Calculated properties

1. α-Al2O3 in R-3c, interstitial Au, net spin 0 μB at charge +1 and 1 μB at charge 0, in a metastable form at charge +1: r²SCAN + one-dimensional multiphonon theory with HSE06 coupling (remark: one charge is never the lowest (negative U); from an extrapolated curve; other routes probably dominate; such values missed their lab check badly, and real capture can be far faster) electron capture cross section by direct multiphonon emission at 300 K for the defect in charge state +1 6.5e-15 cm²
2. monoclinic HfO2 in P21/c, hafnium-site strontium, M_tot = 2 μ_B at q = +2, M_tot = 1 μ_B at q = +1, metastable state at q = +2: r²SCAN + one-dimensional multiphonon theory with HSE06 coupling (remark: one charge would lose its carrier to a band; depends on the cell's size; the host also self-traps holes; such values missed their lab check badly, and real capture can be far faster) direct multiphonon-emission cross section for valence-band hole capture at 300 K, q = +1 2.8e-21 cm²
3. GaN, interstitial platinum atom, total magnetic moment 0 μB for q = +2 and 1 μB for q = +1: DD-r²SCAN + one-dimensional multiphonon theory with HSE06 coupling (remark: a lower electronic state was found; such values missed their lab check badly, and real capture can be far faster) direct multiphonon-emission cross section for valence-band hole capture at 300 K, q = +1 3.2e-17 cm²
4. 4H-SiC in P63mc, Cu on Si's site, on the hexagonal site of Si, net spin 2 μB at charge -1 and 1 μB at charge -2: DD-r²SCAN + one-dimensional multiphonon theory with HSE06 coupling (remark: from an extrapolated curve; other routes probably dominate; such values missed their lab check badly, and real capture can be far faster) electron capture cross section by direct multiphonon emission at 300 K for the defect in charge state -1 8.5e-24 cm²
5. Si, vacancy–lithium complex (V_Si–Li_i), total magnetic moment 3 μB for q = 0 and 2 μB for q = -1: r²SCAN + one-dimensional multiphonon theory with HSE06 coupling (remark: the spin is unsure; from an extrapolated curve; other routes probably dominate; such values missed their lab check badly, and real capture can be far faster) direct multiphonon-emission cross section for valence-band hole capture at 300 K, q = -1 6.7e-17 cm²
6. alpha-quartz SiO2 in P3221, vacancy–vacancy complex (V_O–V_Si), M_tot = 0 μ_B at q = 0, M_tot = 1 μ_B at q = -1, metastable state at q = -1: HSE06 + one-dimensional multiphonon theory (remark: a lower electronic state was found; the carrier changes its orbital on the way; one vibration describes it poorly; from an extrapolated curve; other routes probably dominate; such values missed their lab check badly, and real capture can be far faster) electron capture cross section by direct multiphonon emission at 300 K for the defect in charge state 0 6.4e-18 cm², electron capture cross section by direct multiphonon emission at 150 K for the defect in charge state 0 9.5e-18 cm², electron capture cross section by direct multiphonon emission at 450 K for the defect in charge state 0 4.8e-18 cm², Cn (300 K, direct multiphonon capture, defect charge q = 0 before capture) 1.1e-10 cm³/s, apparent activation energy for thermally activated electron capture, from σn(T) near 300 K, capture at charge 0 -0.02 eV
7. monoclinic InGaZnO4 in P2/m, gallium-site osmium, cation-ordered structure, total magnetic moment 2 μB for q = +1 and 3 μB for q = 0: DD-r²SCAN + one-dimensional multiphonon theory with HSE06 coupling (remark: a lower electronic state was found; other routes probably dominate; near or past the s-wave limit, so it only shows fast capture; such values missed their lab check badly, and real capture can be far faster) electron capture cross section by direct multiphonon emission at 300 K for the defect in charge state +1 2.3e-13 cm²
8. AlN, nitrogen-site silicon, total magnetic moment 2 μB for q = +3 and 3 μB for q = +2: HISS + one-dimensional multiphonon theory with HSE06 coupling (remark: one charge is never the lowest (negative U); the spin is unsure; a lower electronic state was found; one vibration describes it poorly; the repulsion is overstated; such values missed their lab check badly, and real capture can be far faster) direct multiphonon-emission cross section for valence-band hole capture at 300 K, q = +2 2.5e-19 cm²
9. tetragonal HfSiO4 in I41/amd, interstitial hydrogen atom, total magnetic moment 0 μB for q = +1 and 1 μB for q = 0: DD-r²SCAN + one-dimensional multiphonon theory with HSE06 coupling (remark: one charge is never the lowest (negative U); the carrier changes its orbital on the way; one vibration describes it poorly; from an extrapolated curve; other routes probably dominate; such values missed their lab check badly, and real capture can be far faster) electron capture cross section by direct multiphonon emission at 300 K for the defect in charge state +1 4.7e-19 cm²
10. zinc-blende Si0.5Ge0.5, interstitial carbon atom, atomically ordered alloy, net magnetization 1 μB/cell (q = +1), 0 μB/cell (q = 0): r²SCAN + one-dimensional multiphonon theory with HSE06 coupling (remark: from an extrapolated curve; such values missed their lab check badly, and real capture can be far faster) direct multiphonon-emission cross section for valence-band hole capture at 300 K, q = 0 1.1e-14 cm²
11. β-Si3N4, interstitial iridium atom, total magnetic moment 2 μB for q = +1 and 1 μB for q = 0: DD-r²SCAN + one-dimensional multiphonon theory with HSE06 coupling (remark: from an extrapolated curve; depends on where the coupling is taken; such values missed their lab check badly, and real capture can be far faster) direct multiphonon-emission cross section for valence-band hole capture at 300 K, q = 0 2e-23 cm²
12. beta-Ga2O3 in C2/m, oxygen-site nitrogen, O site in a shell of 3 Ga, mean radius 1.87 Å, charge states 0 and -1 with net moments of 1 μB and 0 μB respectively, the -1 state being metastable: r²SCAN + one-dimensional multiphonon theory with HSE06 coupling (remark: other routes probably dominate; such values missed their lab check badly, and real capture can be far faster) electron capture cross section by direct multiphonon emission at 300 K for the defect in charge state 0 5.2e-18 cm²